Calculated properties

O penetration into Ti5Si3(0001) (Si/Ti termination), initial state: most stable subsurface site down to 2.15 Å, final state: most stable site 2.15–4.3 Å deep, moving atom: the most weakly adsorbed of 2 O per cell (4.2 nm⁻²), others remain adsorbed; BEEF-vdW + harmonic transition-state theory on rescaled rev-vdW-DF2 geometries and vibrations (remark: not checked against measurements); log10 k (k in s⁻¹) at 200 °C -8.8; log10 k (k in s⁻¹) at 300 °C -5.0; log10 k (k in s⁻¹) at 400 °C -2.3
hafnon (HfSiO4), B–Y complex (BSi–YHf), charge -1, spin 1/2, about Cs symmetry, nucleus: O with 1 Si at 1.63 Å and 2 Hf at 2.12 to 2.24 Å, 4.56 Å from the atom with the most spin, mean of 2 alike; DD-PBE0 on HSE06 geometries; ¹⁷O hyperfine coupling (Axx + Ayy + Azz)/3 -2.44 MHz; anisotropic part b of the ¹⁷O hyperfine interaction (A∥ = a_iso + 2b) -2.39 MHz; integrated spin magnetization in the atom's Voronoi volume 0.012 electrons
Si2Cl6* → SiCl2SiCl3* + Cl* on Si-terminated ZrSi2(021) (c < a < b); r2SCAN+rVV10//rev-vdW-DF2 (remark: the same calculation in rev-vdW-DF2 missed its lab check; DFT didn't follow the whole path); Ea,app (from the gas-phase reactant) -0.28 eV
θ-Al2O3, N–N complex (NO–NO), charge +1, spin 1/2, on the O site with 3 Al at a mean 1.79 Å and the O site with 3 Al at a mean 1.79 Å, about C2h symmetry, nucleus: Al with 4 O at 1.75 to 1.80 Å, 4.56 Å from the atom with the most spin, mean of 4 alike; DD-PBE0 on HSE06 geometries (remark: this charge is never the stable one); ²⁷Al quadrupolar coupling constant 6.07 MHz; integrated spin magnetization in the atom's Voronoi volume 0.001 electrons
BH2Cl* → BHCl* + H* on Mo(111); rev-vdW-DF2 (remark: the barrier may be far too high, as the path may not begin at the reactant's lowest pose; a reactant or product has no intact minimum); magnitude of the TS imaginary frequency with the slab atoms held fixed 248 cm^-1; net Bader charge of the adsorbate at the transition state -1.10 e; ΔZPE‡ (forward) -0.12 eV
amorphous GaZnO_x (Ga/Zn = 5/1), H atom (neighbours Ga at 1.74 Å (which has 4 O), Zn at 1.74 Å (3 O); nearest O at 2.52 and 2.54 Å) at an O vacancy holding one H (charge 0; as H on metal; the missing O was bonded to 2 Ga and 2 Zn; nearest metals Zn at 1.8 Å, Ga at 1.9 Å, Ga at 2.0 Å, Zn at 2.2 Å and Ga at 3.3 Å); DFT (r2SCAN) (remark: a learned potential made the glass; it may ionize in a larger cell; this form is never the stable one in HSE06); s-projected atomic spin population (PAW sphere) 0.028 electrons
O vacancy with added F near the amorphous HfO2/amorphous In3GaZn2O8 interface, within non-crystalline In3GaZn2O8, 2.9 Å from interface no. 1; hybrid DFT (HSE06) (remark: one site in one model; includes a wider rearrangement of the stack; a lower structure may be missing; not checked against measurements); binding energy versus interstitial F 5.4 Å into amorphous In3GaZn2O8, positive if bound, p-type limit with EF at the a-In3GaZn2O8 VBM 1.92 eV; F binding energy relative to interstitial F 5.4 Å into a-In3GaZn2O8, positive if bound, EF at midgap of a-In3GaZn2O8 1.92 eV
monoclinic Ga2O3, Fe–N complex (FeGa–NO), charge +1, spin 5/2, on the Ga site with 6 O at a mean 2.00 Å and the O site with 3 Ga at a mean 1.87 Å, about Cs symmetry, nucleus: N with 1 O at 1.51 Å, 2 Ga at 1.96 Å and 1 Fe at 2.09 Å, part of the defect, 2.09 Å from the atom with the most spin; PBEsol on HSE06 geometries; a_iso(¹⁴N) 10.0 MHz; ¹⁴N anisotropic hyperfine constant b (A∥ = a + 2b) 1.36 MHz; ¹⁴N quadrupole coupling constant e²qQ/h 7.61 MHz; integrated spin magnetization in the atom's Voronoi volume 0.127 electrons
C-type Y2O3, Y vacancy (VY), Y site with O coordination number 6 and average bond distance 2.28 Å, supercell moment 1 μB for charge -2, 0 μB for charge -3; hybrid DFT (HSE06) (remark: one charge is never the lowest (negative U); such values missed their lab check); emission bandwidth at 0 K for electron capture by a center of charge -2 0.57 eV
amorphous In-Ga-Zn oxide (In:Ga:Zn = 2:1:1), O atom (bonded to 3 In and 1 Ga; 3.81 Å from the defect) at an O vacancy (charge 0; the missing O was bonded to 1 In and 2 Ga; nearest metals In at 1.6 Å, Ga at 1.7 Å, Ga at 2.2 Å, Zn at 3.4 Å and Zn at 3.5 Å); HSE06 on r2SCAN geometries (remark: such values missed their lab check; a learned potential made the glass); ¹⁷O quadrupolar coupling constant C_Q 2.86 MHz
a-In–Ga–Zn–O with cation ratio In:Ga:Zn = 5:1:6, O atom (neighbours In at 2.03 Å (which has 5 O), In at 2.05 Å (5 O), In at 2.08 Å (5 O); 3.04 Å from the defect) at interstitial H (charge -1; as H on metal; nearest metals Zn at 1.7 Å, Zn at 1.9 Å, In at 2.3 Å, Zn at 2.5 Å and Zn at 3.1 Å); HSE06 ΔSCF on r2SCAN geometries (remark: not checked against measurements; a learned potential made the glass; usually not the lowest form at this charge; includes a lasting rearrangement of the glass; without the cell's charged background, about 0.2 eV higher per unit of positive charge); EB(O 1s) − ⟨EB(O 1s, defect-free film)⟩ -0.09 eV
OH2 on S's site in free-standing monolayer 2H-MoS2; r2SCAN+rVV10 with spin–orbit coupling (remark: the same atoms are lower as another defect; such values missed their lab check); trap level Et − Ev (2+/+) 0.13 eV; trap depth Ec − Et (2+/+) 1.60 eV; absolute (+2/+1) transition level (vacuum level = 0) -6.00 eV; trap level Et − Ev (+/0) 0.44 eV; trap depth Ec − Et (+/0) 1.29 eV; absolute (+1/0) transition level (vacuum level = 0) -5.69 eV
amorphous In2O3, H atom (neighbours In at 1.86 Å (which has 5 O), In at 1.93 Å (5 O); nearest O at 2.47 and 2.51 Å) at an O vacancy with one H 3.3 Å away (charge 0; as H on metal; the missing O was bonded to 3 In; the metals nearest to the vacant site are In at 1.6 Å, In at 2.1 Å, In at 2.4 Å, In at 3.1 Å and In at 3.8 Å); HSE06 on r2SCAN geometries (remark: a learned potential made the glass; this form is never the stable one in HSE06); s-projected atomic spin population (PAW sphere) 0.003 electrons
HfO2(-111) (monoclinic, fluorinated, 18.3 F/nm²), one impact of a neutral 25 eV He atom, normal-incidence trajectory, lateral offset 1.14 Å from F (1.0 Å above top) and 1.30 Å from Hf (0.5 Å below top), T = 0 K; DFT (r2SCAN) (remark: not checked against measurements; the slab is thin for this impact; one trajectory, not a mean); permanent energy change from the He impact (relaxed slab with the He and any ejected species at rest, vs. untouched slab and free projectile) 1.79 eV
aq. reaction producing PH2Br + AlBr(OH)2(H2O) from Br2 + Al(OH)2(PH2)(H2O), 1 M undissociated species in pure water, implicit solvent only; PBE0-D3(BJ)/SMD//B3LYP-D4 (remark: checked against only a few measurements); reaction free energy at 25 °C -237.1 kJ/mol
diamond cubic Si (Fd-3m), Au on Si's site next to Ga on Si's site, charge 0, spin 1, about C3v symmetry, nucleus: Si with 4 Si at 2.35 to 2.36 Å, 7.72 Å from the atom with the most spin, mean of 6 alike; hybrid DFT (HSE06) (remark: the ground state is unsure; the isotropic part lacks core polarization); ²⁹Si A-tensor principal component of least magnitude -2.01 MHz; ²⁹Si hyperfine parameter A2 (principal values ordered by magnitude) -2.13 MHz; largest-magnitude principal component of A(²⁹Si) -4.93 MHz